Ta2AlC MAX phase in P63/mmc, +1.2% biaxial strain in the (10-10) plane / PET-OMAD-S (machine-learned potential) / lowest zone-center optical phonon frequency (negative if imaginary): 57.24 cm^-1
As4Bi4Cd3Hg in P3m1, No. 156 / r²SCAN+SOC / near-Fermi-level density of states (DOS, window half-width ≈ 0.4 eV): 0.403 states/eV per atom / excess enthalpy over a mechanical mixture of P3m1 HgBiAs and P3m1 CdBiAs: 1.267 meV per atom
Co2AlSi2 in P-3m1, +2% biaxial strain in the (0001) plane / PET-OMat-S (machine-learned potential) / strain energy E_s: 9.481 meV per atom / average in-plane normal stress (+ tensile, − compressive): 5.852 GPa
GeO4Si in I-4, No. 82 / PBEsol / mean electronic dielectric constant ε_∞: 2.516 / zero-frequency electronic refractive index (directional average): 1.586 / birefringence Δn (n_e − n_o): 0.012